| Formula | Symmetry | Case | Functional | Remark | Result |
|---|---|---|---|---|---|
| Al3Ti | I4/mmm | Mg on Al's site, the 4d Al site, D022 structure | RPBE | not checked against measurements | formation energy above that of the most favorable Mg site, at the Al-rich extreme where the formation energy of a native defect falls to zero 1.26 eV; formation energy above that of the most favorable Mg site, at the Ti-rich extreme where the formation energy of a native defect falls to zero 0.14 eV; formation energy relative to the most stable Mg site, at the midpoint of the chemical potential range 0.14 eV |
| CoSi₂(111) surface reaction SiH₂Cl₂* → SiHCl₂* + H* (Si-terminated slab, 16.1 at./nm² of preadsorbed Si) | - | in-plane cell area 1.12 nm² | rev-vdW-DF2 | this method missed its lab check on clean surfaces' barriers; the clean surface's value is doubtful; it binds differently on the clean surface | change in transition-state energy from the clean surface, with both energies relative to the gas 0.29 eV |
| reaction 9/2 [Cu(Me-amd)]2(g) + 9 [Al(CH3)2Cl]2(g) → Cu9Al4(s) + 9 Al(Me-amd)Cl2(g) + 5 Al(CH3)3(g) + 21 CH3(g) | - | Me-amd: N,N'-dimethylacetamidinate | ωB97M-V with measured sublimation enthalpies and rev-vdW-DF2's formation energy of the solid | this method missed its lab check | enthalpy change of the reaction at 298 K 28.34 eV |
| carbon (C) | Fd3̄m, no. 227 | C vacancy adjacent to a H interstitial, charge -1, spin 1, about C3v symmetry, nucleus: C with 3 C at 1.49 to 1.50 Å, with the most spin, mean of 3 alike | r2SCAN on HSE06 geometries | in a test radical the isotropic part was over 25% off the all-electron value | ¹³C Fermi contact term a 127 MHz; axial component b of the carbon-13 hyperfine tensor (A∥ = a + 2b) 28.5 MHz |
| (2×1) Si(100) with H on every dimer atom, one each | - | etch step (*Si)SiI3 + I(g) → *Si• + SiI4(g) (I• breaking the last Si-Si back bond; once the site has reacted with 2 HI), surface area of 1.18 nm² per cell | HSE06-D3(BJ)//r2SCAN+rVV10 | this method missed its lab check on barriers; a barrierless path may exist; a lower path may exist; its electronic state is in doubt; other bonds change too; semilocal DFT tends to lower or remove radicals' barriers; without the halogen atom's spin-orbit coupling | transition-state energy relative to the separated reactants 0.82 eV |
| α-cristobalite SiO₂(101) surface with a single-silanol density of 4.9 nm⁻² | - | reaction O-Hf(C5H5)(NMe2)(OH)* + H2O → O-Hf(C5H5)(OH)2* + HNMe2 (co-reactant's ligand exchange; following O-H* + HfCp(NMe2)3 → O-Hf(C5H5)(NMe2)2* + HNMe2 and then O-Hf(C5H5)(NMe2)2* + H2O → O-Hf(C5H5)(NMe2)(OH)* + HNMe2; the grafted Hf is bonded to one O of the surface), A = 1.63 nm² per surface cell | r2SCAN+rVV10 | - | interatomic distance of the newly created Hf-O bond in the reaction product 1.98 Å; interatomic distance of the newly created H-O bond in the reaction product 0.98 Å |
| Al(N(CH3)2)(CH3)2 adsorbed on Mo(110) | - | - | detailed balance with unit sticking on RPBE//rev-vdW-DF2 | the same calculation in rev-vdW-DF2 missed its lab check on binding energies; some starts fell apart, so it may be short-lived | log10 k_des(200 °C) in s⁻¹ 10.2; log10 k_des(300 °C) in s⁻¹ 11.8; log10 k_des(400 °C) in s⁻¹ 12.8 |
| amorphous indium gallium zinc oxide with an atomic ratio of In:Ga:Zn = 1:3:6 | - | O atom (neighbours Zn at 1.91 Å (which has 4 O), Zn at 1.92 Å (4 O), Zn at 2.02 Å (4 O), Zn at 2.16 Å (4 O); 2.51 Å from the defect) at an O vacancy holding two H (charge 0; as two H on metals; the missing O was bonded to 1 Ga and 3 Zn; nearest metals Ga at 1.9 Å, Zn at 2.0 Å, Zn at 2.0 Å, Zn at 2.3 Å and Ga at 3.4 Å) | r2SCAN | not checked against measurements; a learned potential made the glass; with the core hole its sign may differ | O 1s XPS binding energy shift (initial-state approximation) referenced to the mean of all O sites in the defect-free film -0.40 eV; change in the atom's initial-state O 1s binding energy on introducing the defect -0.31 eV |
| single hydrogen atom at an oxygen vacancy site in amorphous In-Sn-Zn oxide, cation ratio In:Sn:Zn = 1:1:1 | - | charge -1, with H bonded to In at 1.79 Å, Zn at 2.12 Å, In at 2.31 Å, and 2.41 Å from the nearest O | r2SCAN | a learned potential made the glass; this method's wavenumbers just missed their lab check | highest harmonic vibrational frequency of H 1591 cm⁻¹; QTAIM charge of H -0.43 e |
| P(CH₃)₂* → PCH₃* + CH₃* on Cu(111) | - | - | harmonic transition-state theory on rev-vdW-DF2 | this method missed its lab check on barriers | log10 of the rate constant of the forward reaction in s⁻¹ at 200 °C -0.7; log10 of the rate constant of the forward reaction in s⁻¹ at 300 °C 1.7; log10 of the rate constant of the forward reaction in s⁻¹ at 400 °C 3.3; log10 of the reverse reaction rate per site in s⁻¹ at unit coverages and 300 °C 6.1 |
| dissociation of an isolated Al(CF₃)Cl₂ molecule into Al(CF₃)Cl and Cl⁻ upon capture of a free electron | - | - | ωB97M-V//ωB97X-D3(BJ) | not checked against measurements | thermodynamic threshold (T = 0 K) 1.46 eV |
| H interstitial in low-density amorphous InGaZnO₄ (5.53 g/cm³) | - | q = -1, H attached to an O that binds Zn at 2.02 Å, 2.06 Å and 2.10 Å, with the second-nearest O 2.63 Å from H | r2SCAN | a learned potential made the glass; this method's wavenumbers just missed their lab check | O-H stretching frequency in the harmonic approximation 3644 cm⁻¹; bond length d(O-H) 0.972 Å; QTAIM charge of H 0.59 e |
| gas-phase dissociative ionization e⁻ + 1,3-C4H6 → CH2CHCHCH + H⁺ + 2 e⁻ | - | parent molecule: 1,3-butadiene | ωB97M-V//ωB97X-D3(BJ) | - | thermodynamic threshold (T = 0 K) 18.22 eV |
| amorphous indium gallium zinc oxide with an atomic ratio of In:Ga:Zn = 1:1:2 | - | O atom (bonded to 1 In, 1 Ga and 2 Zn; to 2 In and 2 Zn without the defect; 3.72 Å from the defect) at an O vacancy (charge +2; the missing O was bonded to 2 In and 2 Zn; nearest metals In at 2.0 Å, Zn at 2.4 Å, In at 2.5 Å, Zn at 3.2 Å and Zn at 3.3 Å) | HSE06 on r2SCAN geometries | such values missed their lab check; a learned potential made the glass; includes a lasting rearrangement of the glass | C_Q(¹⁷O) 2.75 MHz |
| reaction acac* + HI* → Hacac* + I* on Ru(0001) | - | Hacac: acetylacetone (enol), acac: acetylacetonate | r2SCAN+rVV10//rev-vdW-DF2 | not checked against measurements | reaction energy at infinite separation of the adsorbed species -1.97 eV |
| gas-phase dissociative ionization e⁻ + AlH(OEt) → AlH + OEt⁺ (rearranged) + 2 e⁻ | - | - | B2GP-PLYP-D3(BJ)//ωB97X-D3(BJ) | not checked against measurements | thermodynamic threshold (T = 0 K) 9.78 eV |
| hafnium dioxide (HfO₂) | Pca2₁, no. 29 | Pd interstitial | DD-RSH-CAM | a lower state may be missing; less sure for a partly filled d or f shell; this method missed its lab check | (0/2-) level relative to the valence band maximum 5.53 eV; (0/2-) level's depth below the conduction band minimum 1.57 eV |
| gas-phase ligand exchange between TaI₅ and Al(C₂H₅)₃ to form Ta(C₂H₅)I₄ and Al(C₂H₅)₂I | - | - | ωB97M-V//ωB97X-D3(BJ) | not checked against measurements | 298 K activation enthalpy for the singlet channel measured from the separated-reactant asymptote -36.5 kJ mol⁻¹ |
| clean TiN(100) surface | - | N atom (in C4H12NSi; bonded to 2 C and Si, and to Ti of the surface) of the adsorbed product of the step SiMe2(NMe2)2 → SiMe2(NMe2)* + NMe2*, surface concentration Γ = 0.86 nm⁻² | r2SCAN ΔSCF on r2SCAN+rVV10 geometries | not checked against measurements; the product may have lower forms; the hole is probably overscreened in this small cell | N 1s core-level shift relative to N bonded to 2 C and Si in gas-phase SiMe2(NMe2)2 after adding the work function of the adsorbate-free surface -1.44 eV; final-state (screening) part of the N 1s shift (relative to N bonded to 2 C and Si in gaseous SiMe2(NMe2)2, after adding the adsorbate-free surface's work function) -2.15 eV |
| a free-standing (-111) film of 5 cation layers cut from monoclinic (P21/c) ZrO2 | - | with 1 NH3 taken up on each face per 44 Å² cell | r2SCAN+rVV10 | not checked against measurements | surface energy (mean of both faces, relative to the crystal and free NH3 at 0 K) 0.9 J/m²; E_form from bulk monoclinic P21/c and free molecular NH₃ at 0 K 249.8 meV per cation; adsorption energy per NH₃ relative to the bare film (negative if favorable) -1.277 eV |
| polar o-ZrO₂ with 6.25% of the cations replaced by Gd and 1.56% of the O sites left vacant as compensation | - | (111) layer under equibiaxial strain of -1%, one Zr₃₀Gd₂O₆₃ special quasi-random cell, domain-wall-free polarization reversal through the tetragonal phase | r2SCAN+rVV10 | 4f levels left out | saddle-point volume per cation site 34.10 Å³; calculated energy gap (at the transition state) 4.2 eV |
| N replacing O in the TiN(001)/m-HfO₂(010)/TiN(001) stack with 3.7 additional O per square nanometre | - | in monoclinic HfO₂, 10.0 Å from the outermost electrode layer at interface 1, site with 3 Hf nearest neighbours, areal density 9.4×10¹³ cm⁻² | HSE06 | one site in one model | charge state at the electrode Fermi level -1 e; Bader charge transfer from defect to electrode, in electrons gained by the electrode -0.44; shortest bond length of the N atom, to Hf 1.98 Å; nitrogen Bader charge -1.70 e |
| 2H-molybdenum diselenide | - | Y substitutional on Mo | DD-RSH-CAM | this method missed its lab check | highest stable charge state 0.00 e |
| splitting of the cyclic adsorbate CH₂CH₂CHCHCH into adsorbed CpH and one hydrogen adatom on the silicon-terminated (101̄2) facet of NbSi₂ | - | - | harmonic transition-state theory on r2SCAN+rVV10//rev-vdW-DF2 | the same calculation in rev-vdW-DF2 missed its lab check on barriers; the surface itself rearranges; the barrier may be far too high, as the path may not begin at the reactant's lowest pose | log10 of the rate constant of the forward reaction in s⁻¹ at 200 °C 0.0; log10 of the rate constant of the forward reaction in s⁻¹ at 300 °C 2.4; log10 of the rate constant of the forward reaction in s⁻¹ at 400 °C 4.0; log10 of the reverse reaction rate per site in s⁻¹ at unit coverages and 300 °C 1.9 |
| polar o-HfO₂ with 6.25% of the cations replaced by Be and 3.12% of the O sites left vacant as compensation | - | fully relaxed, single Hf₃₀Be₂O₆₂ SQS | HSE06 on r2SCAN+rVV10 geometries | not checked against measurements | calculated energy gap (counting any defect levels) 5.8 eV |
| gaseous bis(cyclopentadienyl)dimethylzirconium (ZrCp2Me2) | - | C atom (bonded to H, 2 C and Zr; one of 10 alike), molecule in vacuo | r2SCAN+rVV10 | - | length of the C–H bond 1.08 Å; d(C–C) 1.41 Å; length of the C–Zr bond 2.55 Å |
| amorphous Al₂O₃ MIM capacitor with Pt(111) electrodes | - | Al atom (bonded to 5 O at 1.73 to 2.00 Å; 4.1 Å into the amorphous Al2O3 from the electrode's outer plane) in a stack | PBEsol ΔSCF on r2SCAN geometries | atoms' shifts narrowly missed their lab check; one small model of the interface; the shift's zero is unsure by a few tenths of an eV; the frozen core made Al's shifts 12% off in test molecules | Al 2p CLS vs. mean BE in a-Al₂O₃ at 3–5.5 Å from the metal -0.65 eV; Al 2p binding energy shift due to initial-state effects, relative to the mean over Al atoms in the amorphous Al₂O₃ lying 3 to 5.5 Å from the metal -0.64 eV; Al 2p binding-energy shift due to final-state effects (reference: average line in amorphous Al₂O₃, 3 to 5.5 Å from the metal) -0.01 eV |
| monoclinic HfO₂(001) film on an amorphous SiO₂ substrate | - | model's 46 Hf atoms bonded to seven O in the monoclinic HfO2 in a stack | PBEsol on HSE06 geometries | atoms' shifts narrowly missed their lab check; one small model of the interface; the frozen core made Hf's shifts 21% too large in test molecules | mean initial-state Hf 4f binding-energy shift (relative to the mean line inside the monoclinic HfO2) 0.01 eV; lowest initial-state Hf 4f binding-energy shift (relative to the mean line inside the monoclinic HfO2) -0.38 eV; highest initial-state Hf 4f binding-energy shift (relative to the mean line inside the monoclinic HfO2) 0.63 eV |
| amorphous Al2O3 on amorphous In3GaZn2O8 | - | Al atom (bonded to 4 O at 1.74 to 1.88 Å; 2.7 Å from the defect's centre; 5.0 Å into the amorphous Al2O3 from the interface) at an O vacancy with added N (charge +1; 5.2 Å into the amorphous Al2O3 from the interface) in a stack | PBEsol ΔSCF on HSE06 geometries | atoms' shifts narrowly missed their lab check; one small model of the interface; includes a wider rearrangement of the stack; the frozen core made Al's shifts 12% off in test molecules | Al 2p BE shift vs. the same atom without the defect 0.47 eV; Al 2p initial-state shift referenced to the same atom without the defect 0.45 eV; final-state component of the Al 2p CLS vs. the same atom in the defect-free cell 0.02 eV |
| (La, Sc) co-doped Ruddlesden-Popper Sr₂TiO₄ (1 La on Sr sites and 1 Sc on Ti sites per 4 formula units) | - | lowest arrangement found, stress-free, space group P1, the ideal Ruddlesden-Popper cell's axes a ≤ b | r2SCAN+rVV10 | not checked against measurements | unit-cell edge length a 3.909 Å; lattice parameter b 3.914 Å; unit-cell dimension c 12.596 Å; V per formula unit 96.35 Å³; average cation–anion–cation bond angle between linked octahedra 173.8 °; maximum deviation of the cell angles from 90° 0.2 ° |
| 5-layer stack of BN in Ab Bc Cb Bc Cb stacking | - | site letters run upward through the stack, cations lowercase and anions uppercase | rev-vdW-DF2 | not checked against measurements | valence band maximum with respect to the top-surface vacuum level -5.900 eV; CBM vs. vacuum (top surface) -1.820 eV |
| aqueous half-reaction [IrCl(H2O)5]³⁺ + e⁻ ⇌ [IrCl(H2O)5]²⁺ | - | - | ωB97M-V/SMD//B3LYP-D4 with 12 explicit outer waters | the method's mean absolute error on like measurements is 0.19 V | standard reduction potential E° versus the standard hydrogen electrode 2.07 V |